DFT results

At the PBEsol0 level, FeInO$_3$ (R32) shows a calculated minimum direct energy gap of 4.423 eV and a largest local magnetic moment (spin contribution) of 3.978 μB. According to LAK, AlGa2BN4 (Pm) has an average electron effective mass of 0.30 m_0. At the GFN1-xTB (tight binding) level, CSi$_3$ (R3m) (biaxial ε$_∥$ = -1.2%, (0001) plane) shows a volume per atom of 16 Å³/atom. At the DFT (PBE) level, F$_4$FeNi (Cmmm) shows a magnetic moment per atom of 1.0 μ_B/atom. At the r2SCAN meta-GGA level, GeLi$_2$MoS$_6$ (R$\bar{3}$) shows a heat of formation of -0.6 eV per atom. According to DFT (PBEsol), Pb5CdTe6 (C2/m) (+2% uniaxial strain along [100]) has a calculated minimum direct energy gap of 0.894 eV. According to DFT (PBE), GeO2 (P6222) (at 6 GPa) has a calculated minimum direct energy gap of 2.916 eV. Measurements on GeO2 (rutile, P42/mnm) at ambient pressure find a band gap of 4.68 eV. According to DFT (PBEsol), FePt$_2$ (I4/mmm) has a volume per atom of 14 Å³/atom. At the DFT-LDA level, CuNi4AlSe8 (F-43m) shows a volume per atom of 18 Å³/atom. At the PET-OMat-S (machine-learned potential) level, Ta3Nb5N8 (P3m1) shows a volume per atom of 11 Å³/atom. At the GW (G0W0 from PBE) level, LaO$_6$Sc$_2$Y (P3m1) shows a calculated bandgap energy of 5.3 eV. At the DFT (PBE) level, In2NiSn (P3m1) shows a lattice parameter along the a axis of 3.393 Å, a unit-cell edge length c of 9.171 Å, a crystal density of 7.390 g/cm3, an average distance from each atom to its closest neighbor of 2.823 Å, a shortest bond length from In to its first coordination sphere of 2.680 Å and a longest In bond length in the first coordination shell of 3.462 Å.